{"formula": "ZnHfN2", "sg": "P3m1", "xc": "DFT-r2SCAN", "calculated band gap Eg [eV]": 2.6}